Computed values

K2Mg2SbP (P21/m), 2 + 2 superlattice by PBEsol => average electron effective mass 0.17 m0
elpasolite AlKCs2F6 by r²SCAN => formation energy -3.48 eV/atom
Hg2Cd3Se5 (I-4m2) by MS1 => V/N 29.3 Å³ per atom
Li8Cr (I4/mmm) by AM05 (remark: doubtful: it includes the strain energy of another functional's geometry) => formation energy 0.21 eV/atom
Ru2LaAsP (I4mm) by PBEsol => lowest optical-branch frequency at the BZ center (negative for an imaginary mode) 100.3 1/cm, phonon-induced electrical resistivity parallel to the basal plane at 300 K 119.6 μΩ cm, ρph(300 K) along c 26.91 μΩ cm, electron-phonon coupling constant λ 1.176, average distance an electron travels between collisions at 300 K 3.018 nm
HZO (P-421m) by HSE06 => calculated Eg^dir 5.436 eV
Na3Sr3Zn3Bi2As (Imm2) by r²SCAN+D4 => calculated energy band gap 0.39 eV
Tl4CdP4S (R3m) by PBEsol => VRH shear modulus G 24.02 GPa, polycrystalline Young's modulus (Hill) 62.93 GPa, elastic constant C11 94.99 GPa, elastic constant C12 39.85 GPa, elastic constant C13 32.08 GPa, elastic constant C33 98.94 GPa
ZnMg5 (P-62m) by PBEsol => V/N 20.6 Å³ per atom
NiTa (P4/mmm) by TPSS => V/N 14.1 Å³ per atom
M'-YTaO4 (P2/c), -1% biaxial strain in the (010) plane by PBEsol (remark: without LO-TO splitting) => maximum zone-center phonon frequency (no LO-TO splitting) 810 1/cm [lab value: unstrained YTaO4 (M' (modified monoclinic), P2/c): highest zone-centre phonon 818 cm⁻¹ (powder, Raman-active modes only, Raman spectroscopy)]
Sn2HfTe6 (P-3m1) by r²SCAN+D3(BJ) => V/N 32.2 Å³ per atom
ZnAg2SiO4 (Pc), (001) in-plane biaxial strain of +3%, no out-of-plane cell relaxation by revPBE0 => calculated Eg^dir 3.012 eV
YPO2F2 (P-4m2) by r²SCAN => ρ 4.207 g/cm³, mean nearest-neighbour distance 2.079 angstrom, a 3.727 angstrom, unit-cell edge length c 5.395 angstrom, ⟨dNN⟩ (P site, 8-fold coordination) 2.304 angstrom
NbTa3N4O4 (Cm) by PBEsol => V/N 13.4 Å³ per atom
D022 Pd3V (I4/mmm), shear strain of +3% between the [100] and [001] directions by SevenNet-l3i5 (machine-learned potential) (remark: without LO-TO splitting) => maximum zone-center phonon frequency (no LO-TO splitting) 230 1/cm
ScLa4 (R-3m) by PET-MAD-S 1.6 (machine-learned potential) => V/N 33.9 Å³ per atom
ZnMg3O4 (P-6m2), [11-20] axis strained uniaxially by +3% by r²SCAN => isotropic average of the lattice thermal conductivity tensor at 300 K 29.52 W/m·K, κ_lat ⊥ c at 300 K 28.07 W/m·K, c-axis component of the lattice thermal conductivity tensor at 300 K 32.42 W/m·K, average κL at 300 K (isotopically pure) 30.68 W/m·K
NaKSe6At2 (R3) by PET-MAD-S 1.6 (machine-learned potential) (remark: without LO-TO splitting) => maximum zone-center phonon frequency (no LO-TO splitting) 267 1/cm
In2NaI3 (Immm), -1.5% biaxial strain parallel to (010) by SCAN+rVV10 => V/N 37.4 Å³ per atom
BaCaPBr (R-3m) by r²SCAN => formation energy -1.81 eV/atom
potassium orthovanadate (I-42m), +2% biaxial strain parallel to (001) by r²SCAN => lowest optical-branch frequency at the BZ center (negative for an imaginary mode) 55.41 1/cm, ε∞ (isotropic average) 2.475, n_avg (long-wavelength limit, mean over directions) 1.573, linear birefringence (e-ray index minus o-ray index) -0.007
ZnHg3Se2Te2 (R3m) by Stillinger-Weber (force field) => V/N 29.2 Å³ per atom
MoTa5N6 (P-62m) by optB88-vdW (remark: doubtful: it includes the strain energy of another functional's geometry) => formation energy -1.20 eV/atom
Zn3Hg2Cd2Te7 (R3m) by PBEsol0+SOC => V/N 31.2 Å³ per atom
ZrSi4C5 (P3m1) by PBEsol (remark: doubtful) => directional harmonic mean hole mass ⟨1/mh*⟩⁻¹ 0.530 m0
magnesium oxide (Fm-3m), [110] axis strained uniaxially by +1.6% by QSGW => calculated energy band gap 8.79 eV [lab value: unstrained MgO (Fm-3m): band gap 7.6 eV]
SnSrCs2Cl6 (Fm-3m) by PBEsol+U => calculated Eg^dir 3.445 eV
cobalt mononitride (F-43m), pressure: 3 GPa by HSE06 => calculated energy band gap 0.00 eV
MnSi (Pm-3m) by PET-OMAD-S (machine-learned potential) => VRH shear modulus G 99.64 GPa, polycrystalline Young's modulus (Hill) 261.7 GPa, elastic constant C11 318.5 GPa, elastic constant C12 190.9 GPa, elastic constant C44 134.3 GPa, ν_VRH 0.313
AlIr2Si (Fm-3m) by rev-vdW-DF2 => lowest optical-branch frequency at the BZ center (negative for an imaginary mode) 116.9 1/cm
Sn7S2Se2Te3 (C2/m) by PET-OMAD-S (machine-learned potential) => VRH shear modulus G 23.58 GPa, polycrystalline Young's modulus (Hill) 60.60 GPa, ν_VRH 0.285, polycrystalline P-wave velocity 3.557 km s⁻¹, vt (polycrystal) 1.950 km s⁻¹, θD from the mean sound velocity 214.5 K